HSE06 hybrid DFT run on Li2SiAs2 (space group #43), carriers: both finished: minimum same-k energy spacing between the topmost valence band and the next near the valence band maximum in HSE06 = 0.15 eV
HSE06 hybrid DFT run on Sn2GeI6 (space group #148), carriers: holes finished: minimum same-k energy spacing between the topmost valence band and the next near the valence band maximum in HSE06 = 0.30 eV
HSE06 hybrid DFT run on TlSn2Br5 (space group #140), carriers: holes finished: minimum same-k energy spacing between the topmost valence band and the next near the valence band maximum in HSE06 = 0.04 eV
HSE06 hybrid DFT run on AlGe2Te (space group P-3m1), carriers: both finished: minimum same-k energy spacing between the topmost valence band and the next near the valence band maximum in HSE06 = 0.09 eV, directional contrast between electrons and holes in HSE06 = 38.6, average effective mass of the heavier carrier (HSE06) = 0.32 m_e